Calculated properties

formula & space group & case & method & remark & result \\
\hline
MgO & Fm-3m & interstitial H, net spin 1 μB at charge 0 and 0 μB at charge -1 & DFT-r2SCAN & one charge is never the lowest (negative U); this method missed its lab check & transition level above valence band (0/-1) 3.51 eV; transition level below conduction band (0/-1) 2.18 eV \\
Si-rich a-SiN:H (13% H) containing one added Ti atom & - & average of the lowest-energy sites of the cells & PBEsol on r2SCAN geometries & not checked against measurements; the glass is a bond-switching model; the guest binds to a flaw of the glass in some cells; an electronic state is unsure; inside a band & transition level above valence band (+4/+3) -1.04 eV \\
rutile GeO2(110) pre-fluorinated to 5.6 terminal and 5.6 bridging F per nm², with 0.9 HF per nm² subsequently adsorbed & - & reaction HF(g) → HF(surface, split or whole), surface unit cell of 1.07 nm² & rev-vdW-DF2//r2SCAN+rVV10 & not checked against measurements; sensitive to the slab's thickness & mean reaction energy (from zero up to this coverage) -0.26 eV \\
gas-phase dissociative electron attachment e⁻ + BCpMe2 → BMe2⁻ + Cp & - & - & PBE0-D3(BJ)//ωB97X-D3(BJ) & not checked against measurements & thermochemical threshold energy at 0 K 3.65 eV \\
CH3OH on CH2CHCH2/Ir(111) at a precoverage of 2.9 CH2CHCH2/nm² & - & 1.03 nm² surface supercell & RPBE//rev-vdW-DF2 & the same calculation in rev-vdW-DF2 missed its lab check on clean surfaces; it binds differently on the clean surface & change in adsorption energy from the clean surface (positive if weaker) 0.15 eV \\
substitutionally Br-doped w-CdS (P6₃mc), Br_S at 1.39% site fraction of the S sublattice, 2.8×10²⁰ cm⁻³ & - & non-SOC calculation, ordered array of charge-neutral dopants, undoped r2SCAN+rVV10 cell parameters & LAK on r2SCAN geometries & the same calculation in HSE06 missed its lab check & rise of the absorption edge (undoped host with as many electrons in rigid bands) 0.715 eV; optical effective mass (undoped host with as many electrons in rigid bands) 0.317 m_e; unscreened plasma energy (undoped host with as many electrons in rigid bands) 1.10 eV \\
gas-phase ligand exchange between ZrHF3 and SiH4 to form ZrH2F2 and SiH3F & - & - & CCSD(T)//ωB97X-D3(BJ) & not checked against measurements & reaction enthalpy at 298 K 108.9 kJ/mol \\
HF attack on a SiF3-OSi(OH)3 cluster representing SiO2 with Si–O bond rupture in aqueous medium & - & microsolvated by 4 extra waters, 1 mol/L etchant, associative route & ωB97M-V/SMD//B3LYP-D4 & this method missed its lab check & gas-phase electronic part of the Gibbs energy barrier at 25 °C 45.5 kJ/mol; continuum solvation part of the Gibbs energy barrier at 25 °C -21.2 kJ/mol; zero-point part of the Gibbs energy barrier at 25 °C -1.2 kJ/mol; thermal enthalpy part of the Gibbs energy barrier at 25 °C -2.1 kJ/mol; entropic (-TΔS) part of the Gibbs energy barrier at 25 °C 4.4 kJ/mol \\